| formula | space group | functional | remark | theoretical band gap [eV] |
|---|---|---|---|---|
| rhombohedral LuLaO₂ | R3̄m | r2SCAN | - | 0.00 |
| ZnBe2SeS2 | Cmc21 | HSE06 | - | 4.03 |
| cubic PdLi₂S | F4̄3m | HSE06 | - | 0.17 |
| orthorhombic MgLi₄SiTe₄I₂ | C222 | HSE06 | - | 2.25 |
| NaNiSi2O6 | C2/c | HSE06 | - | 1.17 |
| tetragonal Rh₂DyB₂ | I4/mmm | r2SCAN | 4f levels left out | 0.00 |
| monoclinic Fe₃CoLaBa₇S₁₆ | Pm | HSE06 | - | 0.00 |
| monoclinic Mo₈WRb₈Sb₆TeO₄₈ | C2 | HSE06 | - | 1.66 |